Calculated properties

| compound | space group | case | theory | remark | result |
|---|---|---|---|---|---|
| S impurity at the bcc W Σ5 (310)[001] symmetric tilt GB | - | interstitial, 6.3 solute atoms/nm² | LAK + Landauer transport | the same calculation in r2SCAN missed its lab check on pure metals' clean boundaries; the solute changed the boundary's structure; may not be converged | solute-induced increase in specific grain boundary resistance 1.45 fΩ m²; RA 2.73 fΩ m²; average electron reflection coefficient 67.7 %; Landauer conductance per unit area 0.2477 ×10¹⁵ S/m² |
| amorphous In-Ga-Zn oxide (In:Ga:Zn = 2:1:2) | - | In atom (with a share of the trapped electrons; neighbours O at 2.23, 2.25, 2.25, 2.27 and 2.35 Å; nearest metal Zn at 2.96 Å; 1.68 Å from the defect) at an O vacancy (charge 0; the missing O was bonded to 2 In and 1 Zn; nearest metals In at 1.7 Å, In at 1.9 Å, Zn at 2.0 Å, Zn at 2.9 Å and Ga at 3.6 Å) | r²SCAN ΔSCF | not checked against measurements; a learned potential made the glass | In 3d XPS binding energy shift vs. the mean over In atoms in the defect-free film -0.50 eV |
| IrAl(001)/KNbO3(001)/IrAl(001) capacitor (P4mm film, Ir-terminated electrodes) under short-circuit boundary conditions | - | 16 cation planes thick, ending in NbO2 below and KO above, CsCl-type IrAl strained to fit the film, abrupt single-domain model, polarized toward the top interface | RPBE on r²SCAN+rVV10 geometries | the same calculation in HSE06 missed its lab check; the electrode is strained by up to 6.1%; sensitive to the k-mesh; carriers spilled into the film in r2SCAN+rVV10, so barriers and fields reflect a pinned band edge, not the interface | Schottky barrier for electrons ΦBn (P away from the contact) 0.06 eV; electron Schottky barrier height with polarization pointing toward the interface -0.32 eV; hole barrier Φh at the interface with negative bound polarization charge 1.58 eV; hole injection barrier at the electrode to which the polarization points 1.96 eV |
| (10-14) MnCl2 surface | - | reaction Mn* + dmpe(g) → Mn(dmpe)* (dmpe = 1,2-bis(dimethylphosphino)ethane) at a top Mn atom (originally bonded to 5 Cl), 1.58 nm^2 surface supercell | r²SCAN+rVV10 | not checked against measurements | ligand uptake energy (negative = exothermic) -2.07 eV |
| thermal ALD of CuAl2 on Al/Cu-terminated θ-CuAl2(101) from [CuCl]3, then Al(CH3CH(CH2)CH3)3 | - | doses: 10 Pa for 2 s then 100 Pa for 10 s, with 5 s purges | a mean-field microkinetic model on RPBE//rev-vdW-DF2 (worse than guessing on published processes) | this model missed its lab check; growth may be false or begin too cold, as the functionals may put it too far downhill; growth from the precursor alone may be false; saturation is unsure, as dense layers rebuild the surface; no growth of CuAl2 | net per-cycle Al growth at 400 °C 0.00 atoms/nm²; net per-cycle Cu growth at 400 °C 0.00 atoms/nm² |
| In2O3 in the amorphous phase | - | O atom (bonded to 3 In; 3.32 Å from the defect) at an O vacancy with one H 3.3 Å away (charge -1; as H on metal; the missing O was bonded to 3 In; the metals nearest to the vacant site are In at 1.4 Å, In at 1.9 Å, In at 2.3 Å, In at 3.1 Å and In at 3.8 Å) | LAK on r²SCAN geometries | such values missed their lab check; a learned potential made the glass; metals trap two of the electrons, and in HSE06 such forms are almost never as stable as charge +1 | electric quadrupole coupling constant C_Q of the O-17 nucleus 3.73 MHz |
| clean copper (111) surface | - | ordered monolayer of the carboxylic acid C8H8O2 (R-COOH → RCOO* + ½ H2, R = benzyl), 5.21 molecules/nm², 2 per cell | rev-vdW-DF2 | this kind of calculation missed its lab check | monolayer thickness d between the uppermost atoms of the uncoated substrate and of the molecules, neglecting H 7.5 Å |
| H GB diffusion in fcc Al (along the Σ3(112)[1-10] STGB) | - | - | RPBE | the same calculation in r2SCAN missed its lab check | migration activation energy Em of the H interstitial along [1-10] 0.09 eV; migration activation energy Em of the H interstitial along [11-1] 0.26 eV |
| BN | F-43m | O on N's site next to a vacancy of B, charge +1, spin 3/2, about C3v symmetry, nucleus: N with 3 B at 1.53 Å, with the most spin, mean of 3 alike | DD-PBE0 on HSE06 geometries | a state with opposed spins is lower; not HSE06's ground state | ¹⁴N Fermi contact hyperfine constant 13.2 MHz; dipolar hyperfine coupling T of ¹⁴N (A∥ = A_iso + 2T) 13.0 MHz; ¹⁴N quadrupole coupling constant e²qQ/h 3.43 MHz; spin density integrated over the atom's Voronoi cell 0.752 electrons |
| In-Ga-Zn oxide (amorphous, 1:4:1 metal atomic ratio) | - | O atom (bonded to 3 Ga; 3.18 Å from the defect) at interstitial H (charge +1; as a hydroxyl; nearest metals Ga at 2.4 Å, Ga at 2.4 Å, Ga at 2.8 Å, Zn at 2.9 Å and Ga at 3.0 Å) | r2SCAN | such values missed their lab check; a learned potential made the glass | electric quadrupole coupling constant C_Q of the O-17 nucleus 5.34 MHz; quadrupolar asymmetry 0.55 |
| aluminum arsenide (AlAs) | No. 216 | boron on the aluminum sublattice at the Al-core 30° Shockley partial dislocation, Burgers vector 1/6⟨112⟩, line along ⟨110⟩, glide plane (111), core structure: glide set, with its core atoms paired along the line, one defect per 16.1 Å of line | r2SCAN | - | nearest-neighbor distance of B at the dislocation core, charge state 0 2.12 Å; Loewdin partial charge of the boron atom at the dislocation core, for overall defect charge 0 -0.51 e; core-centre distance of the minimum-energy site, charge 0 0.6 Å; excess Voronoi volume, in the undecorated dislocation core, of the lowest-energy site for defect charge 0 1.9 % |
| one carbon atom introduced into the amorphous TaN structure | - | single-cell result, rate-determining transition state of the easiest path percolating through the periodic cell, local environment N 1.37, Ta 2.04, Ta 2.26, Ta 2.27 Å, without zero-point energy | r2SCAN | not checked against measurements; a most stable site has a host atom moved to another place, and a lower one may have been missed; an unconverged hop may be higher; for H in metallic glasses such barriers are mostly above the measured ones; a learned potential made the glass | diffusion energy barrier 4.68 eV |
| hafnium-doped c-SrTiO3 (Pm-3m) (Hf on 12.5% of Ti sites, 2.1×10²¹ Hf atoms per cm³) | - | periodic neutral impurities, r2SCAN lattice of the undoped host, spin-orbit coupling neglected | r2SCAN | not checked against measurements; forms that distort the whole host were lower | energy shift on doping of the lowest component of the split conduction band minimum 0.053 eV; spectral weight of the lowest level formed by splitting of the conduction band edge Ec 72 %; doping-induced shift of the second-lowest level of the split conduction band edge 0.444 eV; CB-edge spectral weight in the 2nd-lowest split level 25 % |
| ZnO with 12.5% cation-site Al doping compensated by 6.25% cation-site vacancies in the layered-hexagonal (h-BN-type) phase, layers held planar | - | σ = 0, single SQS configuration, Zn39Al6O48 | r²SCAN+rVV10 | - | average Bader charge of Zn 1.31 e; average Bader charge of Al 2.58 e; average Bader charge of O -1.39 e |
| monoclinic hafnium oxide | - | carbon–lanthanum complex (C_O–La_Hf), charge 0, spin 1/2, on the O site with 4 Hf at a mean 2.20 Å, about C1 symmetry, nucleus: Hf with 6 O at 2.00 to 2.35 Å and 1 C at 2.13 Å, 2.13 Å from the atom with the most spin | HSE06 | the isotropic part lacks core polarization | hafnium-177 hyperfine interaction tensor eigenvalue closest to zero -13.2 MHz; principal component of A(¹⁷⁷Hf) with the second-largest magnitude -16.1 MHz; largest-magnitude principal value of the ¹⁷⁷Hf hyperfine tensor -16.6 MHz |
| one Cd adatom on free-standing monolayer 1T-PtSe2 with one Pt vacancy | - | adatom arriving from the upper side, at its relaxed position | r²SCAN+rVV10 | this method missed its lab check | z coordinate relative to the sheet's mid-plane 3.26 Å |
| chlorinated α-Al2O3(0001), with 5.1 terminal Cl and 5.1 bridging OH per nm² | - | reaction O-H* + Ti(OiPr)4 → O-Ti(OiPr)3* + iPrOH (first ligand exchange), 1.37 nm² cell | transition-state theory on ωB97M-V//r²SCAN+rVV10 | r2SCAN+rVV10 missed its lab check on barriers; a higher saddle may lie on the way; a lower path may exist; the saddle covers only a later part of the step | log10 k (s⁻¹) for barrier crossing starting from an intermediate, 100 °C -30.0; log10 k (s⁻¹) for barrier crossing starting from an intermediate, 200 °C -20.9; log10 k (s⁻¹) for barrier crossing starting from an intermediate, 300 °C -14.9; log10 k (s⁻¹) for barrier crossing starting from an intermediate, 400 °C -10.6 |
| gallium phosphide (GaP) | No. 216 | Cu interstitial at the P-core Lomer dislocation, Burgers vector 1/2⟨110⟩, line along ⟨110⟩, glide plane (001), core structure: 5/7 ring, one defect per 15.4 Å of line | r2SCAN | the crystal between the cell's cores is strongly sheared | nearest-neighbor distance of Cu at the dislocation core, charge state -1 2.28 Å; Loewdin partial charge of the copper atom at the dislocation core, for overall defect charge -1 0.76 e; core-centre distance of the minimum-energy site, charge -1 3.0 Å; excess Voronoi volume, in the undecorated dislocation core, of the lowest-energy site for defect charge -1 6.2 % |
| subsurface interstitial F under the Mo/Si-terminated tetragonal MoSi2(110) surface | - | 1.9 F/nm², most stable site at a depth of 2.15–4.3 Å | rev-vdW-DF2 | metastable, as a structure with a displaced host atom lies over 1 eV lower | smallest of the three fluorine vibration frequencies in the rigid-lattice approximation 312 cm^-1; F local vibrational mode (LVM) frequency, middle of three, host frozen 391 cm^-1; F vibrational frequency (highest of three modes, frozen lattice) 420 cm^-1 |
| the aqueous oxidation of the Si-Si bond of SiH3-SiH3 (a cluster model of silicon) by Br2 | - | 3 further explicit waters, etchant at 1 mol/L, one-step oxidation | r²SCAN-D4/SMD//B3LYP-D4 | this method missed its lab check | Gibbs free energy of activation ΔG‡ at 25 °C for the greatest climb from the reactants or any previously reached minimum 52.4 kJ/mol; per-bond log10 TST rate (rate in s⁻¹) for 1 M etchant at T = 25 °C 3.6 |
| clean tantalum (110) surface | - | ordered monolayer of the alkyne C10H18 (R-C≡CH → RCC* + ½ H2, R = octyl) | optB88-vdW on rev-vdW-DF2 geometries | this kind of calculation missed its lab check | energetically most favorable coverage on a per-molecule basis (out of 3.72, 4.35 and 5.21) 3.72 molecules/nm² |
| the gas-phase oxidative addition IrCl3 + N2H4 → Ir(NH2)2Cl3 | - | - | PBE0-D3(BJ)//ωB97X-D3(BJ) | the same calculation in ωB97M-V missed its lab check on transition metals' reaction enthalpies; strong spin-orbit coupling is left out | ΔH_rxn at 298 K -279.8 kJ/mol |
| reactant complex of the gas-phase ligand exchange Al(CH3CH(CH3)O)(CH3)2 + In(CH3)3 → Al(CH3)3 + In(CH3CH(CH3)O)(CH3)2 | - | total electron spin 0 | ωB97X-D3(BJ) | - | indium–oxygen distance for the bond that the reaction forms 3.54 Å; Mayer bond index of the In-O bond that the reaction creates 0.00 |
| gaseous IrCl(CO) | - | name: carbonylchloroiridium | binary-encounter-Bethe (BEB) theory on G0W0 levels//ωB97X-D3(BJ) | not checked against measurements | 70 eV total electron ionisation (EI) cross-section 12.8 Å²; 100 eV total electron ionisation (EI) cross-section 12.5 Å²; 200 eV total electron ionisation (EI) cross-section 10.1 Å²; 500 eV total electron ionisation (EI) cross-section 6.02 Å²; 1000 eV total electron ionisation (EI) cross-section 3.67 Å² |
| O interstitial in amorphous Ga-Zn-O (Ga:Zn = 1:5) | - | at the position where it settles into a peroxide moiety at charge 0, one O threefold coordinated by Zn at 2.02, 2.03 and 2.10 Å, the other twofold at 1.96 and 2.16 Å | r2SCAN | a learned potential made the glass; not checked against measurements, and a related check on crystals missed; a single hole may be bound too weakly; one site in one model; a lower form exists; includes a lasting rearrangement of the glass | charge-state transition level (−/2−) under the CBM 0.84 eV; charge-state transition level (−/2−) referenced to the VBM 0.45 eV |
| beta-silicon nitride | - | boron–vacancy complex (B_Si–v_N), N sublattice position coordinated by 3 Si atoms, mean separation 1.73 Å, total spin magnetization 0 μB (charge state +2), 1 μB (charge state +1) | HSE06 | one charge is never the lowest (negative U) | configuration-coordinate difference ΔQ between the q = +2 and q = +1 equilibrium geometries 4.18 amu^½ Å; maximum ionic displacement between the +2 and +1 charge states 0.53 Å |
| (111) surface of diamond covered with hydrogen except at the reaction site | - | reaction H2O(g) → OH* + H* (dissociative adsorption) at two neighbouring top atoms (bare C and bare C), periodic surface cell, 0.88 nm² | r²SCAN+rVV10 | - | Bader charge of the reacting O atom at the transition state -0.93 e; Bader charge of the reacting H atom at the transition state 0.22 e |
| reaction Ru(C6H6)(chd)* → Ru(chd)* + C6H6* on Ru(10-15) precovered with 5.9 CO per nm² | - | 1.69 nm² cell, chd: 1,3-cyclohexadiene | r²SCAN+rVV10//rev-vdW-DF2 | the same calculation in rev-vdW-DF2 missed its lab check on clean surfaces' barriers; an adsorbate's ring lies on the surface, and has nearly left its metal; the barrier may be too high, as the path starts above the reactants' lowest state | forward activation barrier from the adsorbed reactant 0.66 eV |
| bare Ir(111) surface | - | intact adsorbed Hf(NEtMe)4, adsorbate coverage of 0.63 per nm² | r²SCAN on r²SCAN+rVV10 geometries | - | work function of the adsorbate-covered surface 4.12 eV |
| hydroxylated α-cristobalite SiO2(101) (single silanols, 4.9 OH/nm²) | - | C atom (in C8H21HfN2O2; bonded to 2 H, O and C; one of 2 alike) of the adsorbed product of the step O-Hf(NEtMe)3* + glycol → O-Hf(NEtMe)2(OCH2CH2OH)* + HNEtMe (earlier: Hf(NEtMe)4 binds at O-H and loses NEtMe as HNEtMe), adsorbate coverage of 0.61 per nm² | PBEsol ΔSCF on r²SCAN+rVV10 geometries | not checked against measurements; the product may have lower forms | core-level C 1s binding-energy shift (relative to C bonded to 2 H, O and C in gaseous glycol, a mean over 2 such atoms) -0.08 eV |
| Si3Ge (P-4m2) with Bi on 0.521% of the Si sites (1.9×10²⁰ cm⁻³) | - | ordered alloy, periodic array of neutral dopants, site beside 2 Si and 2 Ge, at the undoped r2SCAN lattice, site symmetry mm2, no spin-orbit coupling | LAK on r²SCAN geometries | not checked against measurements; another form is close in energy, and other methods may prefer it | electron–dopant coupling strength (RMS matrix element × cell volume, Δk = 0.40 Å⁻¹, 0.20 eV from the CB edge) 84 eV Å³ |
| Ag | Fm-3m | N trapped at a vacancy, N next to 5 Ag | PBEsol on rescaled r²SCAN geometries | not checked against measurements; a site further from the vacancy may bind it more | interstitial N–vacancy binding energy without zero-point correction (positive = attractive) 0.14 eV; N–vacancy binding energy (relative to interstitial N, positive for attraction, with r2SCAN ZPE correction) 0.15 eV |